{"compound": "wurtzite Al0.75Sc0.25N with P on 4.17% of the anion sites", "system": "stress-free, one quasi-random Al36Sc12P2N46 cell, uniform polarization reversal through the layered hexagonal structure", "method": "DFT (LDA)", "remark": "the same calculation in r2SCAN+rVV10 missed its lab check; real films switch at far lower fields", "intrinsic coercive field from the maximum slope of the switching path, forward [MV/cm]": 17.9, "backward-switching intrinsic E_c, from the steepest gradient of the energy–polarization path [MV/cm]": 15.6}
{"compound": "polar orthorhombic (Pca21) Hf0.5Zr0.5O2 with Er on 6.25% of the cation sites and compensating vacancies on 1.56% of the O sites", "system": "Hf15Zr15Er2O63 SQS (one configuration), (001) film strained biaxially by 0%, collective polarization reversal with role reversal of polar and spacer layers", "method": "DFT-PBEsol", "remark": "the same calculation in r2SCAN+rVV10 missed its lab check; real films switch at far lower fields", "intrinsic coercive field from the maximum slope of the switching path, forward [MV/cm]": 10.6, "backward-switching intrinsic E_c, from the steepest gradient of the energy–polarization path [MV/cm]": 7.8}